Hf<sub>2</sub>PtSe<sub>4</sub>Te<sub>2</sub> (P3m1) by r²SCAN+rVV10 (remark: doubtful: it includes the strain energy of another functional's geometry) → formation enthalpy -1.0 eV/atom